| crystal | symmetry | theory | volume [A^3/atom] |
|---|---|---|---|
| Ra2PuAmO6 | Fm-3m | DFT (r2SCAN) | 17.5 |
| La5NiGe2 | Pbam | DFT (r2SCAN) | 28.9 |
| Sr3Ir2Ga3 | Cmcm | DFT (r2SCAN) | 24.4 |
| CoRhP | F-43m | DFT (r2SCAN) | 12.6 |
| Ba2Pd3P | Pmm2 | DFT (r2SCAN) | 25.3 |
| CsBe2Cl5 | C2 | r2SCAN+rVV10 | 24.3 |
| Ti8C3N | P63mc | DFT (r2SCAN) | 13.0 |
| CrPd4Au | Pmmm | DFT (r2SCAN) | 15.2 |